Calculated properties

According to HSE06 on r2SCAN geometries, a Ga atom (bonded to 4 O and 1 H; to 4 O without the defect; 1.71 Å from the defect) at an O vacancy holding two H (charge +2; as one H on metal and a hydroxyl; the missing O was bonded to 1 In, 1 Ga and 2 Zn; nearest metals Ga at 1.8 Å, Zn at 2.1 Å, In at 2.3 Å, Zn at 2.5 Å and Zn at 3.3 Å) in amorphous InGaZnO4 (cooled at 270 K/ps) (remark: such values missed their lab check; a learned potential made the glass) has a ⁷¹Ga quadrupole coupling C_Q (eQV_zz/h) of 15.4 MHz.